Calculated properties

Within r2SCAN on HSE06 geometries, a C–Li defect pair (C_O–Li_Ga) in beta-Ga₂O₃ (space group C2/m) (charge +1, spin 1/2, on the Ga site with 6 O at a mean 2.00 Å and the O site with 4 Ga at a mean 2.01 Å, about Cs symmetry, nucleus: Ga with 4 O at 1.82 to 1.90 Å, 2.94 Å from the atom with the most spin, mean of 2 alike) (remark: this charge is never the stable one) is found to have a ⁶⁹Ga quadrupole coupling constant of 16.6 MHz and a Voronoi spin population of the atom of 0.018 electrons.

Mn on Ga's site next to a vacancy of Ga in wurtzite GaN (space group P63mc) (charge +1, spin 2, about C1 symmetry, nucleus: Ga with 4 N at 1.93 to 1.95 Å, 5.17 Å from the atom with the most spin) was studied in DD-PBE0 on HSE06 geometries (remark: a state with opposed spins is lower; the ground state is unsure), where its ⁶⁹Ga quadrupole coupling constant equals 9.35 MHz and its Voronoi spin population of the atom equals -0.003 electrons.

Within HSE06, a Ga–Ga defect pair (Ga_Ge–Ga_Ge) in rutile GeO₂ (charge 0, spin 1, about Cs symmetry, nucleus: Ga with 6 O at 1.89 to 2.06 Å, part of the defect, 2.06 Å from the atom with the most spin) is found to have a ⁶⁹Ga quadrupole coupling constant of -14.6 MHz, an EFG asymmetry (Vxx − Vyy)/Vzz of 0.39, a Voronoi spin population of the atom of -0.006 electrons, a s-projected spin magnetization within the atom's PAW sphere of -0.002 electrons, a l = 1 component of the spin population in the atom's PAW sphere of -0.005 electrons and a d-orbital spin population in the atom's PAW sphere of -0.001 electrons.

Within PBEsol on HSE06 geometries, a W–vacancy defect pair (W_In–V_Ga) in monoclinic InGaZnO₄ (space group P2/m) (Ga and Zn ordered in rows, charge -1, spin 1/2, on the In site with 6 O at a mean 2.19 Å, about C1 symmetry, nucleus: Ga with 5 O at 1.79 to 2.14 Å, 3.62 Å from the atom with the most spin) (remark: sensitive to the k-mesh; the sign means little, as η is near 1) is found to have a ⁶⁹Ga quadrupole coupling constant of -38.2 MHz.

A C–Ga defect pair (C_N–Ga_Al) in w-AlN (charge 0, spin 1/2, about C1 symmetry, nucleus: Ga with 1 C at 1.93 Å and 3 N at 1.95 to 1.96 Å, part of the defect, 1.93 Å from the atom with the most spin) was studied in HSE06, where its ⁶⁹Ga quadrupole coupling constant equals -26.3 MHz, its EFG asymmetry (Vxx − Vyy)/Vzz equals 0.24, its Voronoi spin population of the atom equals -0.002 electrons, its s-projected spin magnetization within the atom's PAW sphere equals -0.005 electrons, its l = 1 component of the spin population in the atom's PAW sphere equals -0.010 electrons and its d-orbital spin population in the atom's PAW sphere equals 0.010 electrons.